DFT results

Task: estimate the RPBE result for the Σ3 (112)[1-10] symmetric tilt grain boundary in L12 Al3Sc (remark: not checked against measurements; the cut leaves faces that lie above the crystal's plain ones).
Answer: W_sep (work of separation) 2.04 J/m^2

Task: estimate the LDA result for ZB Al0.67Sc0.33N:Ca (Ca on 18.8% of cation sites, compensating V_N on 6.25% of N sites) (cell and ions relaxed to zero stress, single Al23Sc16Ca9N45 SQS cell) (remark: not checked against measurements).
Answer: lattice constant a 4.632 angstrom

Q: What does HISS give for H interstitial near the amorphous Al2O3/amorphous InGa3Zn2O8 interface (0.6 Å inside a-InGa3Zn2O8 from interface 1, coordinated by 1 O (q = +1) or 1 Zn (q = -1)) (remark: one site in one model; one charge is only metastable; its depth differs with its charge; the same calculation in HSE06 missed its lab check)?
A: The (+1/0) charge transition level above the VBM of amorphous InGa3Zn2O8 is 6.25 eV.

Task: estimate the r2SCAN+rVV10 on rev-vdW-DF2 geometries result for an ordered monolayer of the phosphonic acid C11H25O3P (R-PO(OH)2 → RPO3H* + H*, R = undecyl, H* on a surface anion) on adsorbate-free anatase TiO2(101) (coverage 5.17 molecules nm⁻², 2 per surface cell) (remark: not checked against measurements; protons moved, so the layer isn't quite the equation's product).
Answer: per-molecule reaction energy ΔE_r (from the uncoated surface and gaseous reactant, ΔE_r < 0 favorable) -2.94 eV

Task: estimate the harmonic transition-state theory on optB88-vdW//rev-vdW-DF2 result for the reaction RuH2(PF3)3* → RuH2(PF3)2* + PF3* on Ru(0001) (remark: the same calculation in rev-vdW-DF2 missed its lab check on barriers; a ligand is bound by another atom than usual; an earlier saddle may be higher).
Answer: log10 of the site-normalized backward rate constant in s⁻¹ at unit coverages, 300 °C 8.4

Task: estimate the PBEsol ΔSCF on r2SCAN+rVV10 geometries result for a Hf atom (in C8H13HfO; bonded to O and 6 C, and to 2 O of the surface) of the adsorbed product of the step O-H* + Hf(MeCp)2Me(OMe) → O-Hf(MeCp)Me(OMe)* + MeCpH on (-111)-oriented monoclinic HfO2 after surface hydroxylation (2.3 × 10¹⁴ terminal and 2.3 × 10¹⁴ bridging OH groups/cm²) (coverage 0.76 × 10¹⁴ cm⁻²) (remark: its lab check passed, but had no case like this; the product may have lower forms; less sure for a transition metal in a compound).
Answer: Hf 4f7/2 binding energy shift relative to the substrate peak -0.25 eV

Q: What does r2SCAN+rVV10//rev-vdW-DF2 give for C2H2* + O* → CHC* + OH* on Mo(110) (remark: not checked against measurements)?
A: The reaction energy for separately adsorbed reactants and products is 1.09 eV.

Task: estimate the LAK on r2SCAN geometries result for InGaZnO4 (space group R3m) doped with 3.1×10²¹ cm⁻³ Sc on 25% of the In sites (crystal with separate Ga and Zn layers, neutral dopants in a periodic supercell, undoped r2SCAN lattice parameters, without SOC) (remark: not checked against measurements).
Answer: conduction-band velocity normalised to the undoped value, after correction for supercell folding, at the energy to which one electron per dopant would fill the band 0.95, Bloch spectral weight of the unfolded CB where E_F would lie if each dopant donated one electron 92 %, Sc character of the conduction band at the Fermi level corresponding to one electron per dopant 3.3 % and pre-doping CB weight on the replaced atom at E_F for 1 e⁻ per dopant 5.9 %

Task: estimate the HSE06-D3(BJ)//r2SCAN+rVV10 result for the ligand transfer F* + Sn(acac)2 → acac* + SnF(acac), which hands acac to a top Zr atom (originally bonded to 6 F) on (-111) face of β-ZrF4 (cell area 1.80 nm²) (remark: r2SCAN+rVV10 missed its lab check on barriers; a lower path may exist; no saddle was found).
Answer: overall energy barrier, desorption included (largest energy rise from any state to any later state) 1.27 eV

Task: estimate the HSE06 on r2SCAN geometries result for an O atom (bonded to 3 In and 1 Zn; 3.81 Å from the defect) at an O vacancy holding one H (charge +1; as H on metal; the missing O was bonded to 1 In, 1 Ga and 1 Zn; nearest metals Ga at 1.6 Å, In at 2.1 Å, Zn at 2.4 Å, Zn at 3.2 Å and Zn at 3.3 Å) in amorphous mixed oxide of indium, gallium and zinc in the atomic proportions 1:1:2 (remark: such values missed their lab check; a learned potential made the glass).
Answer: ¹⁷O quadrupole coupling C_Q (eQV_zz/h) 2.95 MHz

Q: What does PBEsol give for monoclinic Ga2O3 (space group C2/m, No. 12) (β-Ga2O3 structure, b < c < a, β = 104°, uniaxial tensile stress along [10-1]) (remark: not checked against measurements; in r2SCAN an instability sets in before the peak)?
A: The nominal tensile strain at the stress maximum is 10.6 %.

Q: What does RPBE//rev-vdW-DF2 give for Cu(111) with adsorbed CH3NHCH (remark: the same calculation in rev-vdW-DF2 missed its lab check)?
A: The reaction energy to form it from the gases CH4, NH3 and H2 is 3.65 eV.

Q: What does rev-vdW-DF2 give for atomic Cl adsorbed on Si-terminated C54-TiSi2(111) precovered with 17.6 Ti per nm² (A = 1.36 nm²) (remark: this method missed its lab check on clean surfaces; the program warned about an electronic state)?
A: The energy of adsorption (negative = exothermic) is -5.08 eV and the change in E_ads with respect to the pristine surface (positive = less strongly bound) is -1.78 eV.

Task: estimate the ωB97M-V//ωB97X-D3(BJ) result for the gas-phase dissociative ionization e⁻ + BH2Et → BH2⁺ + C2H5 + 2 e⁻ (remark: not checked against measurements).
Answer: thermochemical onset at 0 K 12.57 eV

Task: estimate the scalar-relativistic PBE0 result for an isolated neutral Nb–Hf atom pair (ΔE = E_pair − ΣE_atom, lowest electronic state identified) (remark: not checked against measurements).
Answer: E_int at R = 0.35 Å 9910.4 eV, E_int at R = 0.4 Å 6790.7 eV, E_int at R = 0.45 Å 4767.4 eV, E_int at R = 0.5 Å 3363.5 eV, E_int at R = 0.6 Å 1754.7 eV and E_int at R = 0.7 Å 992.4 eV

Task: estimate the PBEsol ΔSCF on r2SCAN+rVV10 geometries result for a surface Si atom (bonded to 3 N, and to N of the adsorbate; 0.3 Å below the adsorbate-free surface's top heavy atom) beside intact adsorbed NH3 on clean β-Si3N4(0001) surface (coverage 0.67 × 10¹⁴ cm⁻²) (remark: its lab check passed, but had no case like this; the surface is metastable, as it has a lower form).
Answer: Si 2p3/2 core-electron binding energy (CEBE) from the adsorbate-free substrate's vacuum level on a scale anchored to one measured line 106.86 eV and Si 2p3/2 binding energy shift relative to the substrate peak 0.13 eV